LAK run on an O vacancy in a stack of monoclinic HfO2(010) between TiN(001) electrodes with 3.7 more O per nm², 6.7 Å from the electrode's outer plane at interface 1, in the monoclinic HfO2, at a site bonded to 3 Hf, 9.4×10¹³ per cm² (remark: one site in one model) finished: charge state at the electrode's Fermi level = 2 e, number of Bader electrons that the electrode gains from the defect = 1.07
r²SCAN run on O vacancy in an orthorhombic-phase Hf₀.₅Zr₀.₅O₂ stack with TiN(111) top and bottom electrodes and an additional 5.6 O atoms/nm², in o-Hf₀.₅Zr₀.₅O₂, 8.8 Å from the electrode surface plane at interface 2, 1 Hf + 2 Zr site coordination, areal density 6.3×10¹³ cm⁻² (remark: one site in one model; the oxide holds a little charge at the Fermi level) finished: charge state at the electrode's Fermi level = 0.00 e
LAK run on substitutional La_Hf in a Mo(110)/m-HfO₂(010)/Mo(110) stack with 5.6 excess O atoms per nm², distance to the outermost electrode plane 8.0 Å, interface 1, in HfO₂ (monoclinic), coordination 7 O, sheet density 9.4×10¹³ cm⁻² (remark: one site in one model) finished: charge state at the electrode's Fermi level = -1 e, number of Bader electrons that the electrode gains from the defect = -0.40, Bader charge of the La atom = 2.17 e
HSE run on N replacing O in the Ti₃AlC(001)/m-HfO₂(001)/Ti₃AlC(001) MIM stack, distance to the outermost electrode plane 8.7 Å, interface 1, in HfO₂ (monoclinic), coordination 3 Hf, sheet density 7.5×10¹³ cm⁻² (remark: one site in one model; run without spin) finished: charge state at the electrode's Fermi level = -1 e, number of Bader electrons that the electrode gains from the defect = -0.13, length of the N atom's shortest bond, to Hf = 1.98 Å, Bader charge of the N atom = -1.71 e
HSE run on F on O's site in a stack of monoclinic ZrO2(010) between TiN(001) electrodes, 9.8 Å from the electrode's outer plane at interface 1, in the monoclinic ZrO2, at a site bonded to 3 Zr, 9.2×10¹³ per cm² (remark: one site in one model) finished: charge state at the electrode's Fermi level = 1 e, number of Bader electrons that the electrode gains from the defect = 0.38, length of the F atom's shortest bond, to Zr = 2.18 Å, Bader charge of the F atom = -0.82 e
r²SCAN run on Al-for-Si substitution in the Ru(0001)/a-SiO₂/Ru(0001) stack (excess O: 1.1 nm⁻²), in a-SiO₂, 8.4 Å from the outermost atomic plane of the electrode at interface 1, coordinated by 4 O, 10.5×10¹³ cm⁻² (remark: one site in one model) finished: charge state at the electrode's Fermi level = -1 e, number of Bader electrons that the electrode gains from the defect = -0.55, Bader charge of the Al atom = 2.60 e, length of the Al atom's shortest bond, to O = 1.73 Å
LAK run on O vacancy in amorphous HfO₂ stack with Ru(0001) electrodes, in a-HfO₂, 9.3 Å from the outermost atomic plane of the electrode at interface 1, coordinated by 3 Hf, 10.5×10¹³ cm⁻² (remark: one site in one model) finished: charge state at the electrode's Fermi level = 2 e, number of Bader electrons that the electrode gains from the defect = 0.81
LAK run on O vacancy in amorphous HfO₂ stack with W(110) electrodes, in a-HfO₂, 5.8 Å from the outermost atomic plane of the electrode at interface 1, coordinated by 4 Hf, 8.8×10¹³ cm⁻² (remark: one site in one model) finished: charge state at the electrode's Fermi level = 0.00 e, number of Bader electrons that the electrode gains from the defect = 0.05
r²SCAN run on interstitial O in a stack of orthorhombic Hf0.5Zr0.5O2 between W(001) electrodes with 6.0 more O per nm², 7.1 Å from the electrode's outer plane at interface 1, in the orthorhombic Hf0.5Zr0.5O2, 7.5×10¹³ per cm² (remark: one site in one model; the defect moves or rebonds away from this site) finished: charge state at the electrode's Fermi level = -2 e, number of Bader electrons that the electrode gains from the defect = -1.03, Bader charge of the O atom = -1.35 e, length of the O atom's shortest bond, to Zr = 2.03 Å
LAK run on La on Hf's site in a stack of monoclinic HfO₂(010) between Pt(111) electrodes, distance to the outermost electrode plane 10.5 Å, interface 2, in HfO₂ (monoclinic), coordination 7 O, sheet density 9.4×10¹³ cm⁻² (remark: one site in one model; run without spin) finished: charge state at the electrode's Fermi level = -1 e, number of Bader electrons that the electrode gains from the defect = -0.39, Bader charge of the La atom = 2.17 e
LAK run on F_O in an amorphous-SiO₂ stack between TiN(001) electrodes carrying 1.7×10¹⁴ additional O per cm², in a-SiO₂, 9.0 Å from the outermost atomic plane of the electrode at interface 1, coordinated by 2 Si, 8.6×10¹³ cm⁻² (remark: one site in one model; the defect moves or rebonds away from this site) finished: charge state at the electrode's Fermi level = 0.00 e, number of Bader electrons that the electrode gains from the defect = 0.01, Bader charge of the F atom = -0.88 e
HSE run on O vacancy in amorphous Al₂O₃ stack with Mo(110) electrodes, in a-Al₂O₃, 8.9 Å from the outermost atomic plane of the electrode at interface 1, coordinated by 3 Al, 8.9×10¹³ cm⁻² (remark: one site in one model) finished: charge state at the electrode's Fermi level = 0.00 e, shortest distance across the vacancy, Al-Al = 2.67 Å
HSE run on O_i in a stack of amorphous SiO₂ between W(110) electrodes at 1.8 excess O per square nanometre, 8.6 Å from the electrode's outer plane at interface 2, in the amorphous SiO₂, 8.8×10¹³ per cm² (remark: one site in one model) finished: charge state at the electrode's Fermi level = -1 e, number of Bader electrons that the electrode gains from the defect = -0.40, length of the O atom's shortest bond, to Si = 1.57 Å, Bader charge of the O atom = -1.62 e
HSE run on Al on Si's site in a stack of amorphous SiO2 between Mo(110) electrodes with 1.8 more O per nm², 9.2 Å from the electrode's outer plane at interface 1, in the amorphous SiO2, at a site bonded to 4 O, 8.9×10¹³ per cm² (remark: one site in one model) finished: charge state at the electrode's Fermi level = -1 e, number of Bader electrons that the electrode gains from the defect = -0.37, length of the Al atom's shortest bond, to O = 1.71 Å, Bader charge of the Al atom = 2.59 e